ZnTe (P42/mnm) | DFT (r2SCAN) | computed E_gap: 1.9 eV [measured: ZnTe (F-43m): band gap = 2.2 eV (approximate)]
Ir₄Pd₅ (I4/mmm) | DFT (LDA) | computed E_gap: 0.0 eV
Zr₃N₂ (R3̄c), (0001)-oriented surface, 10.4 Å film | DFT (LDA) | computed E_gap: 0.0 eV
HfTeH₂ (R3m), (112̄0)-oriented surface, 8.9 Å film | hybrid DFT (HSE06) | computed E_gap: 1.5 eV
KNaTaNbO6 (Pmmm) | DFT (r2SCAN) | computed E_gap: 2.3 eV
1T-VSe₂ | DFT (LDA) | computed E_gap: 0.0 eV
Ge₁₁C (C2) | hybrid DFT (HSE06) | computed E_gap: 0.5 eV
LuOBiS₂ (P4/nmm) | r2SCAN+D3(BJ) | computed E_gap: 1.0 eV